Simulation summary

Formula, Symmetry, System, Theory, Remark, Result
CrSbF6, R-3, -, r2SCAN meta-GGA, doubtful: two programs disagree under PBEsol, atomic volume 14.4 Å^3/atom
NbAg2Cu, P4/mmm, -, DFT (PBEsol), -, ωp ∥ c 2.128 eV; orientationally averaged ρλ figure of merit 11.32 10⁻¹⁶ Ω m²; basal-plane ρλ 8.680 10⁻¹⁶ Ω m²; out-of-plane (c-axis) ρλ product 28.82 10⁻¹⁶ Ω m²
Cd3ZnSe4, Amm2, "[010], [100] shear strain component = +1.2%", HSE06 hybrid DFT, -, calculated Eg^dir 1.557 eV; strain energy 0.137 meV/atom; shear stress component 0.134 GPa
Ge3Si6C, R3m, -, DFT (PBEsol), -, atomic volume 18.8 Å^3/atom
Pd5Sn, R32, -, HSE06 hybrid DFT, doubtful: it includes the strain energy of another functional's geometry, formation energy per atom -0.48 eV per atom
Th2NBiO, P3m1, -, LAK, -, calculated bandgap energy 0.00 eV
BaSrB2S5, P1, -, DFT (PBEsol), without LO-TO splitting, ω_max(Γ) 919 1/cm
2H-YCuO2, P63/mmc, +1% biaxial strain in the (0001) plane, r2SCAN meta-GGA, without LO-TO splitting, ω_max(Γ) 732 1/cm
TaW3, Immm, under biaxial strain of -2% in the (001) plane, r2SCAN+SOC, -, DOS near EF (about ±0.2 eV) 0.329 states/eV per atom; mean Fermi speed 7.809 10⁵ m/s; strain energy 20.61 meV/atom; ⟨σ∥⟩ (tension positive) -10.36 GPa
BeZn2S3, R3m, -, DD-PBE0, -, calculated bandgap energy 4.18 eV
Ba2Al3Ag, R-3m, -, r2SCAN meta-GGA, -, calculated bandgap energy 0.00 eV
LaTiPt2Al, I-4m2, -, DFT (PBEsol), -, elastic constant C33 183.7 GPa; elastic constant C44 29.00 GPa; directionally averaged bare plasma frequency 2.929 eV; intraband plasma energy for polarisation parallel to the basal plane 3.384 eV; ωp ∥ c 1.682 eV; orientationally averaged ρλ figure of merit 16.75 10⁻¹⁶ Ω m²